{"compound": "L12 Pd₃Pt", "system": "(001) plane strained biaxially by -3%", "method": "SCAN", "electronic density of states near the Fermi level (within about 0.2 eV) [states/eV per atom]": 1.625, "energy difference ΔE with respect to the unstrained lattice [meV atom⁻¹]": 16.54, "avg. in-plane stress (+ = tension) [GPa]": -6.536}
{"compound": "cubic antiperovskite AuCa₃N", "system": "+1.2% [001] uniaxial strain", "method": "r²SCAN+SOC", "electronic density of states near the Fermi level (within about 0.2 eV) [states/eV per atom]": 0.404, "energy difference ΔE with respect to the unstrained lattice [meV atom⁻¹]": 1.033, "stress along the uniaxial loading direction (positive for tension) [GPa]": 1.225}